crystal; space group; system; method; remark; result
Co-Ni compound Co5Ni; P-62m; (10-10) slab, film thickness 14.8 Å; DFT-LDA; -; work function φ 4.76 eV
Ti-Pd-Sn compound Ti6PdSn; Pm-3; neutral titanium vacancy, 32 atoms per supercell, pure elements as reference; HSE; doubtful: it includes the strain energy of another functional's geometry; E_f 2.69 eV
(101)-oriented Rb2PdBr4Cl2 surface; I4/mmm; film thickness 5.9 Å; HSE; -; surface energy γ 0.06 J/m^2
zirconium nitride Zr3N2; R3m; -; PET-OMat-S (machine-learned potential); without LO-TO splitting; ω_max(Γ) 478 cm⁻¹
Zn2SiO4; P-3m1; -; GGA-PBEsol; -; "G_VRH 35.23 GPa; Young's modulus (Voigt–Reuss–Hill average) 97.45 GPa; C11 159.5 GPa; C12 124.9 GPa"
Ag-Zn-Ga compound Ag2Zn3Ga2; C2/m; (001) slab, film thickness 13.0 Å; r²SCAN+SOC; -; work function φ 4.53 eV
AlB2-type MnB2; -; substitutional indium on the manganese site, site fraction 1/8; PBEsol+DMFT; -; "highest long-lived on-site d-electron moment in the paramagnetic (PM) phase 2.571 μB; maximum equal-time d-shell moment 3.022 μB"
zirconium lead oxide Zr5Pb3O; P6_3/mcm; neutral zirconium vacancy (17-fold site), 36 atoms per supercell; HSE; -; electronic density of states near the Fermi level (within about 0.4 eV) 0.409 states/eV per atom
Yb2MnSe4; I41/amd; Bi substituting for Mn, 1 in 4; GGA-PBEsol; doubtful; "electronic density of states near the Fermi level (within about 0.4 eV) 2.647 states/eV per atom; degree of spin polarisation around EF 60.53 %; total magnetization of the cell 8.176 μB"
CoNi2Cu; I4/mmm; (100) surface, 7.0 Å film; r²SCAN; -; "electronic density of states near the Fermi level (within about 0.2 eV) 0.818 states/eV per atom; degree of spin polarisation around EF -70.05 %; max. atomic spin moment ms 2.084 μB"
cesium rhodium selenide CsRhSe2; R3m; -; SCAN; doubtful: it includes the strain energy of another functional's geometry; formation energy -0.81 eV atom⁻¹
Ti-Mo compound Ti2Mo5; R-3m; (0001) slab, film thickness 6.4 Å; rMS-RPBEl; -; electronic density of states near the Fermi level (within about 0.2 eV) 1.601 states/eV per atom
Zn6SeTe5; Cm; substitutional mercury on the zinc site (site 3 of 6), site fraction 1/18; DD-r²SCANH; -; "calculated largest energy gap near the Fermi level 2.106 eV; calculated HOMO-LUMO energy gap ΔEHL 2.106 eV"
VWTaC3; P3m1; (11-20) surface, 6.1 Å film; r²SCAN; -; surface energy γ 2.90 J/m^2
Ca4Ru4BC3; I4mm; -; SCAN; -; calculated E_gap 0.00 eV
calcium aluminum oxide CaAl2O4; P2_1/m; substitutional hafnium on the aluminum site (site 2 of 2), site fraction 1/8; r²SCAN+D3(BJ)-ATM; -; substitution energy 3.12 eV
MgYNi4; F-43m; neutral Ni-on-Y antisite, 24-atom cell, from the pure elements; rVV10; -; E_f 2.55 eV
barium strontium cadmium arsenide BaSrCdAs2; Cmc2_1; -; HSE; -; "calculated largest energy gap near the Fermi level 1.270 eV; calculated HOMO-LUMO energy gap ΔEHL 1.270 eV"
CaY2Au2CuIn3; Amm2; -; GGA-PBEsol; -; average volume per atom 21.6 Å3/atom
Ta-Ru compound Ta2Ru; P4/mmm; (101) slab, film thickness 12.1 Å; DFT-LDA; doubtful: it includes the strain energy of another functional's geometry; surface energy γ 3.20 J/m^2
SnGe2Si13; P-42m; substitutional arsenic on the germanium site (site 1 of 2), site fraction 1/4; DFT-LDA; -; "calculated HOMO-LUMO energy gap ΔEHL 0.000 eV; calculated largest energy gap near the Fermi level 0.238 eV"
BaPtBi3; Pmn21; -; r²SCAN+D3(BJ); -; formation energy -0.55 eV atom⁻¹
Hf-Zr-V compound HfZrV4; F-43m; -; HSEsol; -; electronic density of states near the Fermi level (within about 0.4 eV) 1.663 states/eV per atom
vanadium germanide V5Ge; Cmmm; (010) slab, film thickness 12.2 Å; HSE; -; work function φ 4.87 eV